Calculated properties

CrBa2TeO6 [Fm-3m] was studied in r²SCAN, where its density of states within about 0.2 eV of the Fermi energy equals 0.116 states/eV per atom and its largest on-site spin moment equals 2.865 μ_B.
Within r2SCAN+SOC, BaSrSnS4 [Ama2] is found to have a ΔH$_f$ of -1.68 eV/atom.